Simulation summary

* InGa4AlN6 [Cm], -1% uniaxial strain along [100]: MACE-MPA-0 (machine-learned potential) E(ε) − E(0) 0.912 meV per atom, uniaxial stress (+ tensile, − compressive) -2.398 GPa
* rhombohedral lithium tantalum niobium oxide Li2TaNbO6 [R-3], +1.2% (0001) biaxial strain: DFT (PBE) E(ε) − E(0) 2.060 meV per atom, ⟨σ∥⟩ (tension positive) 2.827 GPa
* monoclinic manganese iron oxide Mn2FeO3 [P2/m], -2.25% (001) biaxial strain: MACE-MPA-0 (machine-learned potential) E(ε) − E(0) 10.42 meV per atom, ⟨σ∥⟩ (tension positive) -6.581 GPa
* orthorhombic Ag5AuIn2 intermetallic [C222], +0.8% axial strain in the [010] direction: DFT (PBEsol) (remark: doubtful) E(ε) − E(0) 0.144 meV per atom
* neighborite (sodium magnesium fluoride), +1.5% axial strain in the [100] direction: DFT (PBEsol) E(ε) − E(0) 0.696 meV per atom, uniaxial stress (+ tensile, − compressive) 1.661 GPa
* tetragonal strontium calcium titanium oxide Sr2CaTi2O7 [I4mm], +0.75% (100) biaxial strain: rigid-ion Morse (force field) E(ε) − E(0) 1.042 meV per atom, ⟨σ∥⟩ (tension positive) 1.730 GPa
* triclinic Te5Se7 [P1], +1% (001) biaxial strain: DFT (PBEsol) E(ε) − E(0) 0.905 meV per atom, ⟨σ∥⟩ (tension positive) 0.644 GPa
* rhombohedral scandium indium oxide ScInO3 [R3c], -0.5% (10-10) biaxial strain: MACE-MPA-0 (machine-learned potential) E(ε) − E(0) 0.502 meV per atom, ⟨σ∥⟩ (tension positive) -1.282 GPa
* A15 V3Si [Pm-3n], +2% biaxial strain in the (001) plane: MACE-MPA-0 (machine-learned potential) E(ε) − E(0) 7.883 meV per atom, ⟨σ∥⟩ (tension positive) 4.782 GPa
* tetragonal Fe3Ni5Zn2 intermetallic [P4/mmm], +0.75% (001) biaxial strain: PET-OMat-S (machine-learned potential) E(ε) − E(0) 0.623 meV per atom, ⟨σ∥⟩ (tension positive) 1.143 GPa
* tetragonal FeRuCo3Ni3 intermetallic [P-4m2], +2% axial strain in the [100] direction: MACE-MPA-0 (machine-learned potential) E(ε) − E(0) 2.498 meV per atom, uniaxial stress (+ tensile, − compressive) 3.598 GPa
* kesterite-type CZTSe, -2.25% (001) biaxial strain: SevenNet-0 (machine-learned potential) E(ε) − E(0) 3.662 meV per atom, ⟨σ∥⟩ (tension positive) -1.107 GPa